Q: What does r²SCAN give for HfZr2SnS8 in I-4 (remark: doubtful: it includes the strain energy of another functional's geometry)?
A: The formation energy is -1.31 eV/atom.

Task: estimate the GGA-PBE result for trigonal HgZn3Se4 in P3m1, #156.
Answer: shear modulus (Hill average) 21.35 GPa, Young's modulus (Hill average) 56.28 GPa, elastic constant C11 78.93 GPa, elastic constant C12 38.35 GPa and elastic constant C13 32.02 GPa

Task: estimate the SevenNet-0 (machine-learned potential) result for tetragonal DyY2O4Cl in P4/mmm, #123.
Answer: formation energy -3.28 eV/atom

Task: estimate the DFT-LDA result for TaTiSi2 in Cmmm (+1.6% biaxial strain in the (010) plane, other dimensions held).
Answer: mean distance to the nearest neighbour 2.582 Å, shortest distance from Si to its first shell of neighbours 2.564 Å and longest distance from Si to its first shell of neighbours 2.952 Å

Task: estimate the WC result for monoclinic Pt4GeSi3 in Pm, #6.
Answer: density of states within about 0.2 eV of the Fermi level 0.230 states/eV per atom

Q: What does GGA-PBE give for FeNiB2 in Pmn21 (+1.2% biaxial strain in the (001) plane)?
A: The longest distance from Fe to its first shell of neighbours is 2.123 Å and the strain normal to the (001) plane is -0.952 %.

Task: estimate the PET-OMat-S (machine-learned potential) result for orthorhombic Li2CoCl4 in Cmmm, #65.
Answer: formation energy -1.44 eV/atom

Task: estimate the rVV10 result for rhombohedral GeSn2C2 in R3m, #160.
Answer: volume 18.6 Å³/atom